Computed values

TiNb2B4 [Immm] by r²SCAN -> volume 10.2 Å³/atom
ScAu2Ga [Fm-3m] by HISS -> calculated band-gap energy 0.00 eV
NiB4 [R-3m], under biaxial strain of -1% in the (0001) plane by r²SCAN -> DOS within ~0.2 eV of EF 0.154 states/eV per atom, strain energy per atom 1.958 meV atom⁻¹, direction-averaged in-plane stress σip (positive for tension) -4.332 GPa
In4NPAs2 [R3m], +2% uniaxial strain along [1-100], other dimensions held by r²SCAN -> lowest optical-branch frequency at the BZ center (negative for an imaginary mode) 36.39 cm⁻¹
InGaV2As4 [Amm2] by MACE-MPA-0 (machine-learned potential) -> volume 24.7 Å³/atom
Cd2Fe3Si [R-3m], under biaxial strain of +0.8% in the (0001) plane by mBEEF -> net magnetic moment μ 1.24 μB per atom
VFeIrNi [P-1] by PBEsol+DMFT -> calculated band-gap energy 0.00 eV
Cu2WBr6 [R-3] by GGA-PBEsol (remark: doubtful: it includes the strain energy of another functional's geometry) -> formation energy -0.41 eV per atom
Cd3HgSe4 [P-43m] by OFR2 -> calculated band-gap energy 0.32 eV
ZnInAlTe4 [I-4] by optB88-vdW -> lowest optical-branch frequency at the BZ center (negative for an imaginary mode) 54.72 cm⁻¹
CoNiZn2 [P4/mmm] by GGA-PBEsol -> bulk elastic modulus 166 GPa
SiGe3O8 [P-4], +1.2% biaxial strain in the (001) plane by GGA-PBEsol -> volume 15.9 Å³/atom